First-principles data

Crystal & Space group & Case & Theory & Result \\
\hline
InGa2AlO6 & Cm & at 6 GPa & GGA-PBE & a 11.10 Å; unit cell dimension b 3.056 Å; c 6.540 Å; calculated density 5.875 g/cm^3; mean nearest-neighbour (NN) spacing 1.903 Å; shortest bond length from O to its first coordination sphere 1.805 Å \\
CdZn4Se3Te2 & R3m & - & r²SCAN & theoretical direct band gap 0.479 eV \\